First-principles data

Crystal & System & Functional & Remark & (-1/-2) charge transition level above the VBM of amorphous InGa$_3$Zn$_2$O$_8$ [eV] \\
\hline
Zn substituting for Hf near the a-HfO$_2$/a-InGa$_3$Zn$_2$O$_8$ interface & at a depth of 1.7 Å in amorphous HfO$_2$ from interface 1, 6-fold coordinated by O & HISS & one site in one model; a metastable level in HSE06; not converged with the cell's size; the same calculation in HSE06 missed its lab check & 2.16 \\